First-principles data

Crystal  Symmetry  Case  Theory  Result
InPd$_{5}$  P-62m, #189  -  HSE06  density of states N(E) averaged over approximately E$_{F}$ ± 0.2 eV 0.437 states/eV per atom
InSn$_{2}$Au  P4/mmm, #123  -  GGA-PBEsol  density of states N(E) averaged over approximately E$_{F}$ ± 0.2 eV 0.388 states/eV per atom; mean Fermi speed 11.81 10⁵ m/s; VRH shear modulus G 7.06 GPa; VRH-averaged elastic modulus E 20.49 GPa; elastic stiffness constant C$_{11}$ 75.49 GPa; elastic stiffness constant C$_{12}$ 67.19 GPa
PtPdCu$_{8}$  P4/m, #83  using the Ir$_{8}$PdPt cell parameters  r²SCAN+SOC  density of states N(E) averaged over approximately E$_{F}$ ± 0.2 eV 0.403 states/eV per atom
CoLuC$_{2}$  Amm2, #38  shear strain of +0.75% between the [001] and [010] directions  LDA  density of states N(E) averaged over approximately E$_{F}$ ± 0.2 eV 0.397 states/eV per atom
Zn$_{3}$PdNi$_{2}$  P4/mmm, #123  -  GGA-PBEsol  density of states N(E) averaged over approximately E$_{F}$ ± 0.2 eV 0.430 states/eV per atom; Drude plasma energy ħω_p averaged over directions 5.947 eV; intraband plasma frequency ω$_{p}$ (E ∥ ab) 6.489 eV; Drude ħω_p (c-axis component) 4.678 eV; ρ × λ (directional average) 9.558 10⁻¹⁶ Ω m²; basal-plane ρλ 7.772 10⁻¹⁶ Ω m²
InZr$_{4}$B$_{2}$Se  P-6m2, #187  -  HSE06  density of states N(E) averaged over approximately E$_{F}$ ± 0.2 eV 0.366 states/eV per atom
SrCa2Ag  P4mm  -  GGA-PBEsol  density of states N(E) averaged over approximately E$_{F}$ ± 0.2 eV 0.952 states/eV per atom; mean Fermi speed 3.364 10⁵ m/s; Drude plasma energy ħω_p averaged over directions 3.464 eV; intraband plasma frequency ω$_{p}$ (E ∥ ab) 3.337 eV; Drude ħω_p (c-axis component) 3.704 eV; ρ × λ (directional average) 20.31 10⁻¹⁶ Ω m²
MoWV$_{2}$Ta$_{2}$  P4mm, #99  -  LDA (VWN)  density of states N(E) averaged over approximately E$_{F}$ ± 0.2 eV 1.067 states/eV per atom
InCuNi$_{2}$  P4/mmm, #123  -  GGA-PBEsol  density of states N(E) averaged over approximately E$_{F}$ ± 0.2 eV 0.346 states/eV per atom; VRH shear modulus G 71.58 GPa; VRH-averaged elastic modulus E 187.8 GPa; elastic stiffness constant C$_{11}$ 232.1 GPa; elastic stiffness constant C$_{12}$ 122.4 GPa; elastic stiffness constant C$_{13}$ 141.9 GPa
SnMoTi$_{2}$  Ama2, #40  -  OFR2  density of states N(E) averaged over approximately E$_{F}$ ± 0.2 eV 1.316 states/eV per atom
AlZnY$_{2}$  Imm2, #44  -  HSE06  density of states N(E) averaged over approximately E$_{F}$ ± 0.2 eV 0.531 states/eV per atom; mean Fermi speed 3.742 10⁵ m/s
Hf$_{4}$SeS  P-6m2, #187  -  HSE06  density of states N(E) averaged over approximately E$_{F}$ ± 0.2 eV 0.340 states/eV per atom